Calculated properties

According to DFT (r2SCAN), the Sn_Zn defect (site 2 of 2) in Zn₃MgO₄ (Cmmm, no. 65) (1 out of 12) has a unit cell dimension a of 6.114 Å, a length of lattice vector b of 8.632 Å, a c lattice constant of 3.065 Å, an average nearest-neighbor distance at the 6-coordinate dopant site of 2.312 Å and a relative variation of the volume per atom of 4.716 %.